Calculated properties

crystal	symmetry	case	method	remark	result	observed
amorphous InGaZnO_x (In/Ga/Zn molar ratio 2/1/1)	-	Ga atom (bonded to 4 O; 2.37 Å from the defect) at interstitial H (charge -1; as a hydroxyl; nearest metals Ga at 2.4 Å, Zn at 2.5 Å, In at 2.6 Å, Zn at 2.7 Å and Ga at 3.1 Å)	LAK on r²SCAN geometries	such values missed their lab check; a learned potential made the glass; metals trap two of the electrons, and in HSE06 such forms are almost never as stable as charge +1; includes a lasting rearrangement of the glass	C_Q (e²qQ/h) of ⁷¹Ga -15.3 MHz	-
C2H6 adsorbed on the Al/Ni-terminated NiAl(110) surface	-	-	RPBE//rev-vdW-DF2	the same calculation in rev-vdW-DF2 missed its lab check	E_ads (negative if bound) 0.10 eV; formation energy ΔEf with respect to gaseous CH4 and H2 0.93 eV	-
reaction Mo(PhEt)* → Mo* + PhEt* on Mo(321)	-	PhEt: ethylbenzene	rev-vdW-DF2	the barrier may be too low, as DFT didn't follow the whole path	transition-state Mo–C bond length for the bond being broken 3.17 Å; magnitude of the imaginary frequency at the transition state in the rigid-slab approximation 56 1/cm; total net Bader charge of the adsorbed species in the TS geometry -1.11 e; ZPE correction to the forward barrier 0.01 eV	-
amorphous SiO2 with 4.1 OH/nm²	-	reaction O-H* + RuCp2 → O-Ru(C5H5)* + CpH (RuCp2 = bis(cyclopentadienyl)ruthenium), 1.45 nm² periodic slab, gas held at 10 Pa	transition-state theory on optB88-vdW//r²SCAN+rVV10	r2SCAN+rVV10 missed its lab check on sticking probabilities; one patch of a glass that a learned potential made; the adsorbed and transition states count from slightly different forms of the surface; the reference surface relaxed to a lower form; the slab has a lower form	kB T² d ln k/dT for the reaction from the adsorbed state at 250 °C 1.34 eV; log10 of the rate constant from the adsorbed state in s⁻¹ at 250 °C -1.0	-
GaN(10-10) slab with each top Ga terminated by a single NH2 and each top N by a single H	-	surface Ga atom (bonded to 4 N; 2.7 Å below the surface's top heavy atom; one of 6 alike)	r²SCAN ΔSCF on r²SCAN+rVV10 geometries	its lab check passed, but had no case like this	Ga 2p3/2 binding energy shift relative to the substrate peak 0.22 eV; initial-state term of ΔEB(Ga 2p3/2) relative to the substrate line 0.07 eV; screening component of the substrate-referenced gallium 2p3/2 binding-energy shift 0.15 eV	-
the reaction cyclo[CH2CH2CH2CH2CH2CH]* → cyclo[CH2CH2CH2CH2CHCH]* + H* on Si-terminated tetragonal WSi2(112)	-	-	RPBE//rev-vdW-DF2	not checked against measurements	reaction energy E_rxn, non-interacting separate adsorbates 0.28 eV	-
reaction Al(N(CH3)2)(acac)* → Al(acac)* + N(CH3)2* on Al-terminated θ-CuAl2(001)	-	acac: acetylacetonate	optB88-vdW//rev-vdW-DF2	the same calculation in rev-vdW-DF2 missed its lab check	forward barrier Ea,fwd, referenced to the adsorbed reactant 1.22 eV	-
wurtzite AlN	P63mc	interstitial Li, charge +1, no free-carrier scattering, averaged over directions	r²SCAN + T-matrix and Boltzmann transport	this method missed its lab check on dopants that give free carriers; the defect's scattering is probably a little low	κ_lat(300 K) at a defect concentration of 1×10¹⁷ cm⁻³ 344 W m⁻¹ K⁻¹; lattice thermal conductivity at 300 K for a defect concentration of 1 × 10¹⁸ cm⁻³ 342 W m⁻¹ K⁻¹; phonon thermal conductivity at 300 K and a defect density of 1 × 10¹⁹ cm⁻³ 325 W m⁻¹ K⁻¹; κL at 300 K with 1 × 10²⁰ defects/cm³ 243 W m⁻¹ K⁻¹; lattice thermal conductivity (LTC) with 1 × 10^21 defects/cm^3 at T = 300 K 121 W m⁻¹ K⁻¹	-
cobalt monosilicide (CoSi)	P2_13, no. 198	(201) face, outer planes as cut: Co/Co/Co/Co at depths of 0.0/0.2/0.6/0.7 Å	rev-vdW-DF2	not checked against measurements	workfunction 4.6 eV	CoSi (P213): work function = 4.87 eV (polycrystal)
Cl on S's site in free-standing monolayer 2H-MoS2	-	-	HSE06	such sites, shapes and spins missed their lab check	Cl–Mo bond length to the nearest neighbor (q = -1) 2.50 Å; Bader net charge on chlorine in charge state -1 -0.59 e	-
amorphous InGaZnO_x (In/Ga/Zn molar ratio 3/1/2)	-	O atom (bonded to 3 In and 1 Zn at 2.07 to 2.28 Å), quenched sample no. 3, free of defects	HSE06 on r²SCAN geometries	such values missed their lab check; a learned potential made the glass	¹⁷O QCC (C_Q) 4.23 MHz	-
gaseous MoO2Cl2(py)	-	name: dichlorodioxo(pyridine)molybdenum	B2GP-PLYP-D3(BJ)//ωB97X-D3(BJ)	not checked against measurements	IP_vert 10.18 eV; AIE (cation rearranges) 9.74 eV; electron affinity (vertical) 1.26 eV; EA_ad 1.90 eV; negative-ion vertical detachment energy 2.10 eV	-
(0001) surface of wurtzite CoO bearing 5.7 bridging OH groups per square nanometre, representing cobalt native oxide	-	MoCl5 adsorbed, 1.40 nm² supercell	r²SCAN+rVV10	not checked against measurements; includes a rearrangement of the surface	non-dissociative adsorption energy (negative if bound) -4.48 eV	-
gas-phase insertion SiH(N(CH3)2)3 + SiH2 → CH3N(CH3)Si(N(CH3)2)(SiH3)N(CH3)CH3	-	-	r²SCAN-D4//ωB97X-D3(BJ)	-	molar reaction enthalpy ΔrH at T = 298 K -243.6 kJ mol⁻¹	-
gaseous Si(O)Me2⁻	-	doublet, anion of: dimethyloxosilicon	ωB97X-D3(BJ)	-	Hirshfeld charge on Si 0.08 e; Hirshfeld charge on O -0.61 e; net Hirshfeld charge of each methyl (CH3) ligand -0.23 e; Si Hirshfeld spin population 0.64; O Hirshfeld spin population 0.15; Hirshfeld spin population of each methyl group bound to the central atom 0.11	-
3C-SiC	F-43m	Ag on C's site	r²SCAN with HSE06 band edges	less sure for a partly filled d or f shell; an unsure finite-size correction	(3+/2+) triple donor level above the valence band 1.19 eV; (3+/2+) triple donor level below the conduction band 1.04 eV	-
gaseous Zr(CH3O)(MeCp)2(CH3)	-	-	PBE0-D3(BJ)	-	distance from the Zr centre to the nearest C ligand atom 2.281 Å; longest Zr-C bond length from the central atom to a ligand 2.57 Å; r(Zr–O) between the central atom and the ligand 1.94 Å; IAO partial charge of the central Zr atom 1.34 e; QTAIM charge on the central Zr atom 2.21 e	-
gas-phase dissociative ionization e⁻ + Co(allyl)(CO)2 → Co(CO)2 + allyl⁺ + 2 e⁻	-	-	ωB97M-V//ωB97X-D3(BJ)	not checked against measurements	thermochemical reaction threshold ΔE(0 K) 10.39 eV	-
Cl at the coincidence interface of Rh(111) with N-terminated wurtzite AlN(000-1)	-	one solute atom per 0.75 nm², matched at 4:3 surface cells, rotated by 30°, AlN strained by -0.1% and -0.1%	RPBE	the same calculation in r2SCAN missed its lab check; an idealized interface, with no sites tried inside the AlN; includes a transfer of charge that parted faces wouldn't have	Rice-Wang ΔW_sep per solute, solute retained on the cleaved AlN surface (< 0 embrittling) -2.55 eV	-
CH3C(CH2)OH adsorbed on Si-terminated MnP-type RhSi(011) (axes b < a < c)	-	-	optB88-vdW//rev-vdW-DF2	the same calculation in rev-vdW-DF2 missed its lab check on binding energies	harmonic Gibbs free energy of adsorption at 10 Pa and 200 °C 0.14 eV; harmonic Gibbs free energy of adsorption at 10 Pa and 300 °C 0.40 eV; harmonic Gibbs free energy of adsorption at 10 Pa and 400 °C 0.66 eV	-
gas-phase dissociative electron attachment e⁻ + Ru(chd)(CO)3 → Ru(CO)3⁻ + chd	-	chd: 1,3-cyclohexadiene	B2GP-PLYP-D3(BJ)//ωB97X-D3(BJ)	not checked against measurements	thermochemical reaction threshold ΔE(0 K) 1.01 eV	-
amorphous Ga-Zn oxide (Ga:Zn = 1:5)	-	O atom (bonded to 4 Zn; to 3 Zn without the defect; 3.90 Å from the defect) at an O vacancy (charge +2; the missing O was bonded to 1 Ga and 3 Zn; nearest metals Zn at 2.3 Å, Zn at 2.4 Å, Ga at 2.7 Å, Zn at 2.7 Å and Zn at 3.2 Å)	r2SCAN	not checked against measurements; a learned potential made the glass; without the cell's charged background, about 0.2 eV higher per unit of positive charge; with the core hole its sign may differ	initial-state oxygen 1s core-electron binding energy minus its mean value in the film without defects 0.11 eV; O 1s binding energy shift without final-state effects, relative to the same atom in the absence of the defect 0.83 eV	-
pair of neutral Sr and Hg atoms in vacuum	-	lowest-energy electronic solution found, vs. two non-interacting atoms	scalar-relativistic r²SCAN	not checked against measurements	interatomic potential energy U(r) at r = 1.4 Å 50.99 eV; interatomic potential energy U(r) at r = 1.5 Å 35.25 eV; interatomic potential energy U(r) at r = 1.6 Å 24.74 eV; interatomic potential energy U(r) at r = 1.8 Å 12.77 eV; interatomic potential energy U(r) at r = 2 Å 6.704 eV; interatomic potential energy U(r) at r = 2.2 Å 3.586 eV	-
Ti2SnC MAX phase	P63/mmc	averaged over orientations, single crystal with fully diffuse surfaces	r²SCAN + a Boltzmann size-effect model	not checked against measurements; its bulk resistivity comes from a calculation that missed its lab check	ρ(295 K) of a square wire, w = h = 5 nm 50.0 μΩ·cm; ρ(295 K) of a square wire, w = h = 10 nm 32.8 μΩ·cm; ρ(295 K) of a square wire, w = h = 20 nm 24.2 μΩ·cm; ρ(295 K) of a square wire, w = h = 50 nm 19.3 μΩ·cm	-
an adlayer of acac on Ni(111)	-	0.85 nm² cell, acac: acetylacetonate	rev-vdW-DF2	-	work function at a coverage of 4.7 per nm² 4.00 eV; mean Bader charge per adsorbate at 4.7 per nm² -0.63 e	-
gaseous RuI2(CO)3⁺	-	rearranged, cation of: tricarbonyldiiodoruthenium	ωB97M-V//ωB97X-D3(BJ)	-	2S+1 (ground state) 2	-
YNi2Si2	I4/mmm, no. 139	-	HSE06	not checked against measurements	Fermi surface area (both spin channels included) 29.9 Å⁻²; ⟨vF⟩ 7.14 ×10⁵ m/s; density of states at the Fermi level 0.471 states/(eV atom)	-
pristine Ru(0001)	-	reaction AlMe3 → C3H8Al* + H* (by C-H scission; AlMe3 = trimethylaluminium) at a full inhibitor layer of bis(dimethylamino)dimethylsilane (bound by SiMe2(NMe2)2 → SiC6H17N2* + ½ H2; 1.9 per nm²), 1.57 nm² periodic slab, gas held at 10 Pa	transition-state theory on r²SCAN+rVV10	not checked against measurements; an unconfirmed saddle; other bonds change too; the inhibitors move aside, over an unknown barrier; with estimated vibrations	kB T² d ln k/dT for the reaction from the adsorbed state at 250 °C 0.15 eV; log10 of the pre-exponential factor for the reaction from the adsorbed state in s⁻¹ at 250 °C 13.1; log10 of the rate constant from the adsorbed state in s⁻¹ at 250 °C 11.6; base-10 logarithm of the reverse rate coefficient in s⁻¹ at 250 °C 6.1; log10 of the reactive sticking coefficient at 250 °C 0.0	-
substitutional nitrogen impurity (N_O) in low-density (5.24 g cm⁻³) amorphous InGaZnO4	-	oxygen site, original nearest neighbors: Ga 1.91 Å, Zn 1.95 Å, In 2.17 Å	HISS	a learned potential made the glass; not checked against measurements, and a related check on crystals missed; a single hole may be bound too weakly; one site in one model	(1+/0) donor level below the conduction band 2.38 eV; (0/1-) acceptor level below the conduction band 1.35 eV; (1+/0) donor level above the valence band 1.17 eV; (0/1-) acceptor level above the valence band 2.20 eV	-
amorphous HfO2 with 6.7 OH/nm²	-	(cyclopentadienyl)tris(dimethylamido)hafnium adsorbed on a full inhibitor layer of HCOOH (bound by HCOOH + OH* → CHO2* + H2O; 6.7 per nm²), 1.19 nm² supercell	transition-state theory on rev-vdW-DF2//r²SCAN+rVV10	not checked against measurements; one patch of a glass that a learned potential made; with estimated vibrations	activation energy of non-dissociative desorption at 250 °C (Arrhenius) 0.78 eV; log10 k_des (k_des in s⁻¹) for desorption of the intact molecule at 150 °C 9.8; log10 k_des (k_des in s⁻¹) for desorption of the intact molecule at 250 °C 11.6; log10 k_des (k_des in s⁻¹) for desorption of the intact molecule at 350 °C 12.8	-
breakup of surface-bound CCHCHCHC into adsorbed CHCHCHC and a C adatom on the (111) face of rhodium already carrying 4.0 nitrogen atoms per square nanometer	-	surface cell area 1.01 nm²	rev-vdW-DF2	-	r‡(C–C), breaking bond 2.38 Å; magnitude of the imaginary frequency at the transition state in the rigid-slab approximation 124 1/cm; total net Bader charge of the adsorbed species in the TS geometry -0.63 e; ZPE correction to the forward barrier -0.06 eV	-
polar orthorhombic (Pca21) ZrO2 with Cd on 6.25% of the cation sites and compensating vacancies on 3.12% of the O sites	-	stress-free, one quasi-random Zr30Cd2O62 cell	HSE06	not checked against measurements	mean electronic dielectric constant 4.61	-